{"formula": "α-cristobalite SiO2(101) with 4.9 single silanols per nm²", "case": "band of the antisymmetric C-H stretch of CH3 bonded to N (the higher in wavenumber of 2 such; 2 modes per cell) at the reacting site after the step O-Mo(NMe2)3* → O-MoH(NMe2)2* + MeN=CH2 (earlier: Mo(NMe2)4 binds at O-H and loses NMe2 as HNMe2), 1.6 nm² cell", "xc": "r2SCAN+rVV10", "remark": "such values missed their lab check in r2SCAN+rVV10; the product may have lower forms", "ν̃_harm of the band's lowest-wavenumber component [1/cm]": 3122, "harmonic vibrational frequency of the band's highest mode [1/cm]": 3131}